First-principles data

Compound & System & Theory & Remark & log10 of the first-order rate constant for reaction of the adsorbed species, in s⁻¹, at 250 °C \\
\hline
amorphous SiO₂ film surface with an areal OH density of 4.1/nm² & reaction [C4H11O2Si]* + Ru(tmm)(CO)3 → [C4H11O2Si]Ru(tmm)(CO)2* + CO (Ru(tmm)(CO)3 = tricarbonyl(trimethylenemethane)ruthenium) at a full inhibitor layer of butyltrihydroxysilane (bound by Si(nBu)(OH)3 + H* → SiC4H11O2* + H2O; 2.8 per nm²), less one molecule per cell,, surface cell area 1.45 nm², p = 10 Pa & transition-state theory on HSE06-D3(BJ)//r²SCAN+rVV10 & not checked against measurements; from a constrained structure, not a true saddle; one patch of a glass that a learned potential made; the slab has a lower form; with estimated vibrations & -6.1 \\
amorphous Si₃N₄ with surface densities of 4.3 NH₂ and 4.3 NH per nm² & reaction Mo(CO)6 → Mo(CO)5* + CO at a full inhibitor layer of HCOOH (bound by HCOOH + NH2* → CHO2* + NH3; 4.3 per nm²), surface cell area 1.16 nm², p = 10 Pa & transition-state theory on ωB97M-V//r²SCAN+rVV10 & not checked against measurements; an unconfirmed saddle; its edge-sharing tetrahedra may be unusually reactive; one patch of a glass that a learned potential made; the slab has a lower form; with estimated vibrations & -0.4 \\